DFT results

| compound | system | method | remark | result |
|---|---|---|---|---|
| SiO₂ on (001) silicon | mean line of the regular O atoms inside the amorphous SiO2 in a stack | PBEsol on HSE06 geometries | one small model of the interface | σ of the initial-state O 1s core-level shifts over atoms 0.10 eV |
| amorphous InGaZnO4 (cooled at 270 K/ps) | 96 O atoms, defect-free, quenched sample 2 | r2SCAN meta-GGA | not checked against measurements; a learned potential made the glass | rms deviation of per-atom initial-state O 1s shifts from their mean 0.38 eV; lowest initial-state O 1s core-level shift (CLS) with respect to the mean binding energy -0.80 eV; maximum initial-state O 1s binding-energy shift relative to the mean over these atoms 0.89 eV |